With DFT-r2SCAN, we obtain for the 30° Shockley partial in SiC (F-43m) (Burgers vector 1/6⟨112⟩, line along ⟨110⟩, glide plane (111), core structure: glide set, with its core atoms paired along the line, dipole array with cores 15 Å apart) (remark: not checked against measurements) a smallest bond angle in the carbon-core dislocation structure of 89 degrees, a widest bond angle at the carbon core of 128 degrees, a minimum Voronoi atomic volume deviation from the bulk value in the C dislocation core of -6.5 % and a maximum change in atomic Voronoi volume relative to bulk at the C core of 10.7 %.